transition-state theory on r2SCAN+rVV10 gives tetraisopropoxohafnium adsorbed on amorphous HfO2 with 6.7 OH per nm² (2.39 nm² cell) (remark: not checked against measurements; one patch of a glass that a learned potential made) an activation energy of non-dissociative desorption at 250 °C (Arrhenius) of 3.40 eV, a log10 of the frequency factor for molecular desorption in s⁻¹ at 250 °C of 23.5, a log10(k$_{des}$/s⁻¹) for molecular desorption at 150 °C of -17.0, a log10(k$_{des}$/s⁻¹) for molecular desorption at 250 °C of -9.3, a log10(k$_{des}$/s⁻¹) for molecular desorption at 350 °C of -4.0 and a log10(k$_{des}$/s⁻¹) for molecular desorption at 450 °C of -0.3. transition-state theory on ωB97M-V//r2SCAN+rVV10 predicts that dicobalt hexacarbonyl tert-butylacetylene adsorbed on a full inhibitor layer of (dimethylamino)trimethylsilane (bound by SiMe3(NMe2) + H* → SiC3H9* + C2H7N; 2.8 per nm²), less one molecule per cell, on amorphous SiO$_{2}$ film surface with an areal OH density of 4.1/nm² (1.45 nm² cell) (remark: not checked against measurements; its electronic state is in doubt; one patch of a glass that a learned potential made; the slab has a lower form; with estimated vibrations) has an activation energy of non-dissociative desorption at 250 °C (Arrhenius) of 0.83 eV, a log10(k$_{des}$/s⁻¹) for molecular desorption at 150 °C of 9.1, a log10(k$_{des}$/s⁻¹) for molecular desorption at 250 °C of 11.0 and a log10(k$_{des}$/s⁻¹) for molecular desorption at 350 °C of 12.2. transition-state theory on r2SCAN+rVV10 gives bis(ethylcyclopentadienyl)ruthenium adsorbed on a full inhibitor layer of (tert-butyl)(dimethylamino)dimethylsilane (bound by SiMe2(tBu)(NMe2) → SiC8H20N* + ½ H2; 1.9 per nm²) on bare Ru(0001) surface (1.57 nm² cell) (remark: not checked against measurements; with estimated vibrations) an activation energy of non-dissociative desorption at 250 °C (Arrhenius) of 0.75 eV, a log10 of the frequency factor for molecular desorption in s⁻¹ at 250 °C of 18.2, a log10(k$_{des}$/s⁻¹) for molecular desorption at 150 °C of 9.3, a log10(k$_{des}$/s⁻¹) for molecular desorption at 250 °C of 11.1 and a log10(k$_{des}$/s⁻¹) for molecular desorption at 350 °C of 12.2. transition-state theory on r2SCAN+rVV10 gives MoF6 adsorbed on a full inhibitor layer of butanal (bound by butanal → C4H7O* + ½ H2; 4.0 per nm²), less one molecule per cell, on bare W(110) surface (1.48 nm² cell) (remark: not checked against measurements; with estimated vibrations) an activation energy of non-dissociative desorption at 400 °C (Arrhenius) of 3.37 eV, a log10 of the frequency factor for molecular desorption in s⁻¹ at 400 °C of 16.6, a log10(k$_{des}$/s⁻¹) for molecular desorption at 250 °C of -15.9, a log10(k$_{des}$/s⁻¹) for molecular desorption at 400 °C of -8.6 and a log10(k$_{des}$/s⁻¹) for molecular desorption at 550 °C of -4.1. transition-state theory on ωB97M-V//r2SCAN+rVV10 predicts that (cyclopentadienyl)tris(dimethylamido)hafnium adsorbed on a-Si$_{3}$N$_{4}$ with 4.3 NH$_{2}$/nm² and 4.3 NH/nm² (1.16 nm² cell) (remark: not checked against measurements; a lower, reacted state exists; one patch of a glass that a learned potential made; the slab has a lower form) has an activation energy of non-dissociative desorption at 250 °C (Arrhenius) of 1.10 eV, a log10(k$_{des}$/s⁻¹) for molecular desorption at 150 °C of 6.1, a log10(k$_{des}$/s⁻¹) for molecular desorption at 250 °C of 8.6, a log10(k$_{des}$/s⁻¹) for molecular desorption at 350 °C of 10.3 and a log10(k$_{des}$/s⁻¹) for molecular desorption at 450 °C of 11.5. transition-state theory on r2SCAN+rVV10 gives bis(ethylcyclopentadienyl)ruthenium adsorbed on a full inhibitor layer of aniline (bound by aniline → C6H6N* + H*; 2.7 per nm²), less one molecule per cell, on bare amorphous Al2O3 (1.11 nm² cell) (remark: not checked against measurements; crowded by its periodic images; one patch of a glass that a learned potential made; with estimated vibrations) an activation energy of non-dissociative desorption at 250 °C (Arrhenius) of 1.18 eV, a log10 of the frequency factor for molecular desorption in s⁻¹ at 250 °C of 18.2, a log10(k$_{des}$/s⁻¹) for molecular desorption at 150 °C of 4.1, a log10(k$_{des}$/s⁻¹) for molecular desorption at 250 °C of 6.9 and a log10(k$_{des}$/s⁻¹) for molecular desorption at 350 °C of 8.7. transition-state theory on r2SCAN+rVV10 predicts that H2O adsorbed on a full inhibitor layer of 3-hexyne (bound by hexyne + H* → C6H11*; 2.7 per nm²) on amorphous WO3 with 4.1 OH per nm² (a model of tungsten's native oxide) (1.46 nm² cell) (remark: this method missed its lab check on layers' densities and losses; one patch of a glass that a learned potential made) has an activation energy of non-dissociative desorption at 250 °C (Arrhenius) of 0.35 eV, a log10 of the frequency factor for molecular desorption in s⁻¹ at 250 °C of 15.5, a log10(k$_{des}$/s⁻¹) for molecular desorption at 150 °C of 11.3, a log10(k$_{des}$/s⁻¹) for molecular desorption at 250 °C of 12.1, a log10(k$_{des}$/s⁻¹) for molecular desorption at 350 °C of 12.6 and a log10(k$_{des}$/s⁻¹) for molecular desorption at 450 °C of 13.0. transition-state theory on optB88-vdW//r2SCAN+rVV10 predicts that RuO4 adsorbed on a full inhibitor layer of 2,2,6,6-tetramethyl-3,5-heptanedione (enol) (bound by Hthd → C11H19O2* + ½ H2; 1.7 per nm²) on bare TiN(100) (1.78 nm² cell) (remark: not checked against measurements; its electronic state is in doubt; with estimated vibrations) has an activation energy of non-dissociative desorption at 250 °C (Arrhenius) of 6.09 eV, a log10(k$_{des}$/s⁻¹) for molecular desorption at 150 °C of -54.7, a log10(k$_{des}$/s⁻¹) for molecular desorption at 250 °C of -40.8 and a log10(k$_{des}$/s⁻¹) for molecular desorption at 350 °C of -31.4. transition-state theory on rev-vdW-DF2//r2SCAN+rVV10 gives tetrakis(dimethylamido)hafnium adsorbed on a full inhibitor layer of butylphosphonic acid (bound by BuPO3H2 → PC4H10O3* + ½ H2; 4.8 per nm²), less one molecule per cell, on bare Pt(111) surface (1.67 nm² cell) (remark: not checked against measurements; the reference layer relaxed to a lower form; with estimated vibrations) an activation energy of non-dissociative desorption at 250 °C (Arrhenius) of 1.21 eV, a log10(k$_{des}$/s⁻¹) for molecular desorption at 150 °C of 8.6 and a log10(k$_{des}$/s⁻¹) for molecular desorption at 250 °C of 11.3. transition-state theory on r2SCAN+rVV10 predicts that HfCl4 adsorbed on a full inhibitor layer of (dimethylamino)trimethylsilane (bound by SiMe3(NMe2) + H* → SiC3H9* + C2H7N; 2.8 per nm²), less one molecule per cell, on hydroxylated wz-ZnO(0001) slab with a bridging OH surface density of 5.6 nm⁻² (1.44 nm² cell) (remark: not checked against measurements; the polar slab has an unscreened field; with estimated vibrations) has an activation energy of non-dissociative desorption at 250 °C (Arrhenius) of 3.54 eV, a log10 of the frequency factor for molecular desorption in s⁻¹ at 250 °C of 17.9, a log10(k$_{des}$/s⁻¹) for molecular desorption at 150 °C of -24.2, a log10(k$_{des}$/s⁻¹) for molecular desorption at 250 °C of -16.2 and a log10(k$_{des}$/s⁻¹) for molecular desorption at 350 °C of -10.7. transition-state theory on optB88-vdW//r2SCAN+rVV10 predicts that MoO2Cl2 adsorbed on a full inhibitor layer of 1-octanethiol (bound by OctSH → C8H17S* + ½ H2; 5.9 per nm²), less one molecule per cell, on bare Mo(110) surface (1.54 nm² cell) (remark: not checked against measurements; it binds more strongly between the inhibitors; the adsorbed precursor has a lower state, perhaps behind a barrier; the reference layer relaxed to a lower form; with estimated vibrations) has an activation energy of non-dissociative desorption at 400 °C (Arrhenius) of 0.62 eV, a log10(k$_{des}$/s⁻¹) for molecular desorption at 250 °C of 10.4, a log10(k$_{des}$/s⁻¹) for molecular desorption at 400 °C of 11.8 and a log10(k$_{des}$/s⁻¹) for molecular desorption at 550 °C of 12.6. transition-state theory on HSE06-D3(BJ)//r2SCAN+rVV10 gives H2 adsorbed on wurtzite CoO(0001) with 5.7 bridging OH per nm² (a model of cobalt's native oxide), carrying the product of Ru(tmm)(CO)3 → C7H5O3Ru* + H* (by C-H scission, and then H2O leaves to the gas, taking the surface's OH with it) (1.40 nm² cell) (remark: not checked against measurements; the precursor's own reaction is doubtful) an activation energy of non-dissociative desorption at 250 °C (Arrhenius) of 0.07 eV, a log10(k$_{des}$/s⁻¹) for molecular desorption at 150 °C of 12.3, a log10(k$_{des}$/s⁻¹) for molecular desorption at 250 °C of 12.4, a log10(k$_{des}$/s⁻¹) for molecular desorption at 350 °C of 12.5 and a log10(k$_{des}$/s⁻¹) for molecular desorption at 450 °C of 12.6.